Computed values

- AsS2 in C2: HSE06+D3 volume per atom 24.8 A^3/atom
- Sr2Pd4ZnGe3 in P-4m2: r2SCAN incompressibility 92 GPa